First-principles data

* monoclinic Ca2Mn2P2N (C2/m), (010) surface plane, 7.4 Å film: r2SCAN (remark: doubtful) work function 3.88 eV
* rhombohedral Mn2TiCrTe6 (R3), bismuth on the manganese site (Bi_{Mn}) (next to 6 Te and 1 Ti), 1 in 8: mBEEF density of electronic states g(E) within roughly 0.4 eV on either side of the Fermi level 0.464 states/eV per atom, spin polarization ratio near the Fermi energy 7.84 %, total spin moment per cell 7.375 μ_B, largest atomic spin magnetic moment 4.002 μ_B
* Ca5In2 (C2/c), Zn substituting for In, 1 in 8: PBEsol density of electronic states g(E) within roughly 0.4 eV on either side of the Fermi level 0.722 states/eV per atom
* Mg3S2Se (Cm): HSE06 electron effective mass 0.24 m₀
* orthorhombic ZnInNO (Pmc2_1), (010) surface plane, 5.8 Å film: HSE06 (remark: doubtful: the cells may differ in a second way, such as a distortion that only some of them made, so their differences needn't come from the stated change) electron affinity χ 3.97 eV
* huanzalaite (MgWO4), yttrium on the magnesium site (Y_{Mg}), 1 in 4: r2SCAN total spin moment per cell 1 μ_B
* hexagonal Mg2La (P6_3/mmc): r2SCAN length of lattice vector a 6.231 Å, cell parameter along the c axis 10.13 Å
* monoclinic BiIn3Se6 (P2_1/m), (010) surface plane, 4.1 Å film: r2SCAN electron affinity χ 4.06 eV
* LaScGa2 (Fm-3m): PBEsol volume 22.0 Å³/atom
* rhombohedral MgAg3In3 (R-3): HSE06 calculated VBM–CBM gap 0.00 eV
* tetragonal BaMg2Sn2 (P4/nmm): PET-OMAD-S (machine-learned potential) E_form -0.52 eV atom⁻¹
* V3Cr2Ru (P4/mmm), (110) surface, 8.2 Å film: PBEsol E_surf 3.29 J m⁻²
* rhombohedral Hf2Ta5NbC8 (R3m): PET-MAD-S 1.6 (machine-learned potential) E_form -0.84 eV atom⁻¹
* Sr2CuGa (R3m): rev-vdW-DF2 density of electronic states g(E) within roughly 0.4 eV on either side of the Fermi level 0.796 states/eV per atom
* monoclinic ZrTiGe2O8 (Cm), neutral vacancy on the germanium sublattice (V_{Ge}) (6-fold site), 36-atom cell: DD-r²SCANH (remark: doubtful) calculated widest band gap in the vicinity of the Fermi level 1.639 eV
* HfIrSn, (110) surface slab, about 9 Å thick, with Co for the outermost Ir: LDA work function 4.15 eV